Compound, Symmetry, System, Theory, Result
rhombohedral ZrS₂, "R-3m, No. 166", -, r²SCAN+rVV10, atomic volume 23.4 Å3/atom
tetragonal Nb₂FePtSn₂, "I-42d, No. 122", at T = 300 K, r2SCAN, phononic part of the thermal conductivity 9.6 W/m·K; phonon thermal conductivity of the isotopically pure crystal 9.7 W/m·K; lattice thermal conductivity of a polycrystal with 100 nm grains 5.3 W/m·K; lattice component of thermal diffusivity 4.7 mm²/s; volumetric specific heat at constant volume 2.05 MJ/(m³ K); heat-capacity-weighted anharmonic linewidth-to-frequency ratio in percent 0.60